Simulation summary

compound, space group, method, result
Sr₂MgPd₄P₃, P-4m2, r2SCAN, average atomic basin volume of strontium from Bader analysis 17.4 Å³; average atomic basin volume of magnesium from Bader analysis 6.3 Å³; average atomic basin volume of palladium from Bader analysis 21.0 Å³; average atomic basin volume of phosphorus from Bader analysis 20.1 Å³
Ba₃Ag₃In₈, C2/m, r2SCAN, average atomic basin volume of barium from Bader analysis 27.7 Å³; average atomic basin volume of silver from Bader analysis 26.0 Å³; average atomic basin volume of indium from Bader analysis 28.4 Å³
ScPd₂AgAl₂, P-3m1, r2SCAN, average atomic basin volume of scandium from Bader analysis 11.0 Å³; average atomic basin volume of palladium from Bader analysis 25.1 Å³; average atomic basin volume of silver from Bader analysis 18.5 Å³; average atomic basin volume of aluminum from Bader analysis 9.2 Å³
Y₂Pd₄CuAs₃, P-4m2, r2SCAN, average atomic basin volume of yttrium from Bader analysis 16.0 Å³; average atomic basin volume of palladium from Bader analysis 19.0 Å³; average atomic basin volume of copper from Bader analysis 13.9 Å³; average atomic basin volume of arsenic from Bader analysis 19.5 Å³